{"formula": "low-density a-InGaZnO4 (ρ = 4.75 g/cm³)", "case": "O atom (bonded to 3 In; 3.19 Å from the defect) at interstitial H (charge -1; as H on metal; nearest metals Zn at 1.7 Å, In at 2.2 Å, In at 2.2 Å, Ga at 2.9 Å and In at 3.3 Å)", "xc": "r2SCAN meta-GGA", "remark": "such values missed their lab check; a learned potential made the glass; usually not the lowest form at this charge; includes a lasting rearrangement of the glass", "quadrupole coupling C_Q of ¹⁷O [MHz]": 4.19, "field-gradient asymmetry η": 0.63}